Computed values

| crystal | space group | functional | magnetization M [μ_B/atom] |
|---|---|---|---|
| Ti3SiN | No. 63 | LDA | 0.00 |
| GdNiIn | P-62m | r2SCAN | 2.49 |
| RhNaTe2 | No. 164 | r2SCAN+rVV10 | 0.00 |
| La4GeSe3 | No. 139 | r2SCAN | 0.00 |
| Zr2SeS2 | Fddd | r2SCAN | 0.00 |
| CdAg2GeS4 | No. 31 | r2SCAN+rVV10 | 0.00 |
| ScMo2Al4 | I4/mmm | r2SCAN | 0.00 |
| columbite-type V2MgO6 | No. 60 | r2SCAN | 0.00 |